Simulation summary

GGA-PBEsol gives Sr2YScPd4Zn4 (C2/m) a density of states N(E) averaged over approximately EF ± 0.4 eV of 0.598 states/eV per atom, a Hill shear modulus of 19.10 GPa, a VRH Young's modulus of 52.09 GPa, a Poisson's ratio (Voigt–Reuss–Hill average) of 0.364, an aggregate compressional wave velocity VP of 3.669 km s⁻¹ and an aggregate shear-wave velocity VS of 1.698 km s⁻¹. r²SCAN+rVV10 gives Hf2TaZrS8 (P3m1) a density of states N(E) averaged over approximately EF ± 0.4 eV of 0.235 states/eV per atom, a Hill shear modulus of 27.88 GPa, a VRH Young's modulus of 67.95 GPa, a C11 of 151.7 GPa, a C12 of 32.14 GPa and a C13 of 8.86 GPa.